Calculated properties

Task: estimate the r2SCAN molecular dynamics result for one impact of a neutral 15 eV Ar atom on initially clean Si(100)-p(2×2) buckled-dimer surface with F at a coverage of 13.5 × 10¹⁴ cm⁻² (perpendicular incidence, impact site 0.1 Å from the centre of the largest hollow among the top atoms, path missing F (0.5 Å below the top) by 1.44 Å and Si (3.5 Å below the top) by 0.89 Å, slab temperature 0 K) (remark: not checked against measurements; one trajectory, not a mean).
Answer: final kinetic energy of the scattered Ar atom 2.18 eV, kinetic energy of reflected argon normalised to its impact energy (E/E0) 14.6 %, polar exit angle θf of scattered Ar, measured from the normal 13 ° and scattering angle of reflected Ar relative to the incident direction 167 °